Simulation summary

Formula & System & Theory & Remark & Segregation energy from a substitutional site in bulk Ir (negative if bound) [eV] \\
\hline
fcc Ir symmetric tilt Σ5 (310)/[001] GB with Th solute & most open Ir substitutional site, solute coverage 1/0.94 nm⁻² & r²SCAN & this method missed its lab check & -3.96 \\